Computed values

According to WC, trigonal Mo$_{3}$CrAl$_{2}$C$_{2}$ in P3m1, no. 156 ([1-100]–[11-20] shear strain: +2.25%) has a density of electronic states g(E) within roughly 0.2 eV on either side of the Fermi level of 0.669 states/eV per atom.
According to GAM, rhombohedral Rb$_{2}$K$_{2}$CdBi$_{2}$ in R-3m, no. 166 has a V/N of 54 A^3/atom.
At the HSE level, orthorhombic Ti$_{3}$SiC in Cmcm, no. 63 shows a bulk modulus of 183 GPa.
According to r²SCAN, rhombohedral GeSb$_{2}$Se$_{2}$Te$_{2}$ in R-3m, no. 166 (at a pressure of 2 GPa) has a dilatation ΔV/V of -3.320 %.
At the LDA level, orthorhombic Nb$_{3}$FeCu in Fmmm, no. 69 shows a computed band gap of 0.0 eV.
At the WC level, cubic MnZn$_{3}$Pt$_{12}$ in Im-3m, no. 229 (remark: doubtful: it includes the strain energy of another functional's geometry) shows a ΔE$_{f}$ of -0.4 eV per atom.
According to GGA-PBEsol, orthorhombic Y$_{6}$CdIn$_{5}$ in Cmmm, no. 65 has a computed band gap of 0.0 eV.
At the optPBE-vdW level, tetragonal Zr$_{2}$WAl in P4/mmm, no. 123 shows a bulk modulus of 127 GPa.
According to LDA, Ta7Ni in I4/mmm (on the lattice of V7Ni) has a density of electronic states g(E) within roughly 0.2 eV on either side of the Fermi level of 0.591 states/eV per atom.
At the r²SCAN level, CdO in P63mc (at 8 GPa) (remark: doubtful: the gap is so narrow that the bands may be crossed or inverted) shows a computed E$_{g}$^dir of 0.086 eV. Experiment gives CdO (rock salt, Fm-3m) at ambient pressure a smallest direct gap of 2.3 eV.
According to r²SCAN, trigonal HfV$_{3}$Pb$_{2}$C$_{2}$ in P3m1, no. 156 has a V/N of 15 A^3/atom.
At the HSE12s level, Mn2GeSe4 in I-42m (-0.8% uniaxial strain along [001]) shows a computed E$_{g}$^dir of 2.440 eV and a maximum site-projected spin moment of 4.445 μ_B.
At the GGA-PBEsol level, ZrW2AlC4 in C2/m shows a V/N of 11 A^3/atom.
At the r²SCAN level, orthorhombic TaWIrRh$_{5}$ in Amm2, no. 38 shows a ΔE$_{f}$ of -0.5 eV per atom.
At the r²SCAN+D3(BJ) level, orthorhombic Mo$_{2}$TiVSe$_{8}$ in Pmm2, no. 25 shows a density of electronic states g(E) within roughly 0.4 eV on either side of the Fermi level of 0.463 states/eV per atom, a spin polarisation in the vicinity of the Fermi level of -9.53 % and a maximum site-projected spin moment of 0.910 μ_B.
According to HSE, trigonal Hf$_{2}$W$_{2}$SSe$_{7}$ in P3m1, no. 156 has a density of electronic states g(E) within roughly 0.4 eV on either side of the Fermi level of 0.216 states/eV per atom.